Calculated properties

Q: What does PBEsol give for ZrO$_{2}$:(La,Mo) in the polar Pca2₁ phase, on 12.5% and 6.25% of cation sites respectively (zero external stress, single Zr$_{26}$La$_{4}$Mo$_{2}$O$_{64}$ SQS cell, lowest-lying free (unconstrained) switching path found, 32-f.u. cell) (remark: not checked against measurements; the path passes a structure below both polar states; its saddle is one of uniform reversal)?
A: The activation barrier for ferroelectric switching is 3.6 meV per formula unit.

Task: estimate the rev-vdW-DF2//r2SCAN+rVV10 result for the reaction Ni* + 2 F* + 2 HBr(g) → Ni vacancy + NiBr2(g) + 2 HF(g) at a top Ni atom (originally bonded to 5 F) on (110) facet of NiF$_{2}$ (surface unit cell of 1.20 nm²) (remark: r2SCAN+rVV10 missed its lab check on which materials etch; its electronic state is in doubt).
Answer: energy change of the overall reaction per etched atom 2.62 eV

Task: estimate the PBEsol result for the nonpolar Pbcn phase of Hf$_{0.5}$Zr$_{0.5}$O$_{2}$ with 3.12% cation-site Sc and 1.56% anion-site F substitution (fully relaxed, single Zr$_{16}$Hf$_{15}$ScO$_{63}$F SQS) (remark: not checked against measurements).
Answer: shortest pseudocubic lattice parameter 4.945 Å, intermediate axis length of the pseudocubic unit cell 5.201 Å and longest pseudocubic axis 5.695 Å

Q: What does TASK give for Hf-site Mg near the a-HfO$_{2}$/a-InGaZn$_{4}$O$_{7}$ interface (z = 0.7 Å into a-HfO$_{2}$ (z = 0 at interface 1), bonding neighbors: 5 O) (remark: one site in one model; involves a charge at which the stack's own anions bond to each other; the same calculation in HSE06 missed its lab check)?
A: The spacing of the (q/q−1) and (q+1/q) charge transition levels, U_eff = ε(q/q−1) − ε(q+1/q), at q = 0 is 0.64 eV.

Task: estimate the PBEsol result for Al$_{2}$S$_{2}$Se monolayer, α-In$_{2}$Se$_{3}$ structure, sulfur-aluminum-selenium-aluminum-sulfur from the bottom (relaxation started from the polar configuration with the tetrahedral metal site below the octahedral one) (remark: not checked against measurements; another form is lower than the polar one).
Answer: VB edge position relative to E$_{vac}$ on the upper side -6.607 eV and CBM energy referenced to the top-surface vacuum level -5.266 eV

Q: What does r2SCAN-D4//ωB97X-D3(BJ) give for the gas-phase dissociative ionization e⁻ + SeMe(NiPr2) → SeMe⁺ + NiPr2 + 2 e⁻ (remark: not checked against measurements)?
A: The thermodynamic energy threshold E$_{thr}$ at 0 K is 10.54 eV.

Q: What does rev-vdW-DF2//r2SCAN+rVV10 give for the reaction I* + H* → HI(g) (recombinative desorption) at neighbouring atoms of two dimers in one row (Si-I and Ge-H) on otherwise saturated H/Si(001)-(2×1) surface (2.36 nm² surface cell) (remark: not checked against measurements)?
A: The energy of the separated products relative to the initial state is 2.90 eV.

Task: estimate the r2SCAN result for a Sc-for-Al substitution (Sc$_\text{Al}$) in PtAl$_{2}$ intermetallic in Fm$\bar{3}$m (remark: not checked against measurements).
Answer: dissolution energy of Sc with elemental bulk Sc and Al as reference states -0.08 eV

Task: estimate the r2SCAN result for molybdenum silicide (Mo$_{5}$Si$_{3}$) in I4/mcm (W$_{5}$Si$_{3}$ structure, under uniaxial tensile stress along [110]) (remark: past the first instability in r2SCAN).
Answer: interatomic distance of the most elongated Mo-Si neighbor pair at 12.5% strain in tension 2.755 Å, interatomic distance of the most elongated Mo-Si neighbor pair at 15% strain in tension 2.812 Å, interatomic distance of the most elongated Mo-Si neighbor pair at 17.5% strain in tension 2.902 Å, interatomic distance of the most elongated Mo-Si neighbor pair at 20% strain in tension 2.996 Å and interatomic distance of the most elongated Mo-Si neighbor pair at 22.5% strain in tension 3.140 Å

Q: What does r2SCAN give for an O atom (bonded to 3 In and 1 Ga at 1.89 to 2.60 Å) in amorphous In-Ga-O with In:Ga = 2:1 (defect-free, melt-quenched sample 5) (remark: such values missed their lab check; a learned potential made the glass)?
A: The ¹⁷O quadrupolar coupling constant C_Q is 4.54 MHz and the asymmetry η$_{Q}$ of the quadrupole coupling tensor is 0.20.

Q: What does r2SCAN give for the WSi$_{2}$(103) surface Si vacancy (C11b, Si/W-terminated) (bulk-terminated surface) (remark: this method missed its lab check on pure metals' adatoms; this ideal face wouldn't be stable in equilibrium; may not be converged with the cell's size)?
A: The sum of formation and migration energies for diffusion along [010], stoichiometric composition at 300 °C is 2.13 eV and the diffusion activation energy normal to [010], including the defect formation energy, for the stoichiometric crystal at 300 °C is 2.91 eV.

Task: estimate the RPBE//rev-vdW-DF2 result for the reaction Al(iPr-amd)Cl* → AlCl* + iPr-amd* on Al/Cu-terminated θ-CuAl2(101) (iPr-amd: N,N'-diisopropylacetamidinate) (remark: this method puts whole depositions too far uphill).
Answer: reaction energy relative to isolated adsorbed species, without coadsorbate interactions 0.34 eV

Q: What does PBEsol give for the band of the bend of OH bonded to Si (mixed with the Si-O stretch of OH bonded to Si; motion of the slab's own bonds; 2 modes per cell) at the reacting site before the step O-HfI3* + H → O-HfI2* + HI (earlier: HfI4 binds at O-H and loses I as HI) on α-cristobalite SiO2(101) with 4.9 single silanols per nm² (1.6 nm² cell) (remark: such values missed their lab check in r2SCAN+rVV10; less sure, as it couples to atoms that were held)?
A: The ω$_{harm}$ (intensity-weighted mean) is 860 cm⁻¹.

Q: What does r2SCAN give for a pair made of a C-for-O substitution and a Sr-for-Hf substitution (C$_\text{O}$–Sr$_\text{Hf}$) in monoclinic HfO$_{2}$ in P2$_{1}$/c (O site (3 × Hf, 2.04–2.14 Å), q = +2) (remark: such values missed their lab check)?
A: The initial-state O 1s core-level binding energy shift relative to the pristine crystal for an atom 3.3 Å from the defect center (higher value of 2 inequivalent site types at that distance) is 0.79 eV, the initial-state O 1s BE shift vs. pristine bulk (one atom at 3.4 Å from the defect center, lower-valued of 2 distinct environments there) is 0.96 eV, the initial-state O 1s core-level binding energy shift relative to the pristine crystal for an atom 3.4 Å from the defect center (higher value of 2 inequivalent site types at that distance) is 2.88 eV, the initial-state O 1s core-level binding energy shift relative to the pristine crystal for an atom 3.6 Å from the defect center is 0.84 eV, the initial-state O 1s BE shift vs. pristine bulk (one atom at 4.0 Å from the defect center, lower-valued of 2 distinct environments there) is 0.17 eV and the initial-state O 1s core-level binding energy shift relative to the pristine crystal for an atom 4.0 Å from the defect center (higher value of 2 inequivalent site types at that distance) is 0.28 eV.

Task: estimate the r2SCAN result for an O atom (bonded to 2 Ga and 1 Zn; 3.63 Å from the defect) at interstitial H (charge -1; as a hydroxyl; nearest metals Ga at 2.3 Å, Zn at 2.5 Å, Ga at 2.7 Å, Zn at 2.8 Å and Ga at 2.9 Å) in amorphous Ga-Zn-O with Ga:Zn = 2:1 (remark: not checked against measurements; a learned potential made the glass; metals trap two of the electrons; without the cell's charged background, about 0.2 eV higher per unit of positive charge; with the core hole its sign may differ).
Answer: initial-state chemical shift of the O 1s binding energy from its mean in the defect-free film -0.37 eV and initial-state ΔBE(O 1s) vs. the same atom without the defect -0.27 eV

Task: estimate the r2SCAN molecular dynamics result for a PKA on the W sublattice of tungsten sulfide (WS$_{2}$) (2H polytype, 6 S bonds, 150-atom cell, 0 K, lattice relaxed with r2SCAN+rVV10, recoil direction [-1 0.52 0.48 0.11], 36° from a bond, straight path passing 0.9 Å from the W atom 3.0 Å ahead, single trajectory, initial kinetic energy 35.7 eV).
Answer: final N$_{vac}$(S) 0.00, final N$_{vac}$(W) 1, final count of defect atoms (interstitials + shifted atoms + antisites) 1, like-atom replacement count 0.00 and final PKA distance d$_{final}$ from its starting site 2.3 Å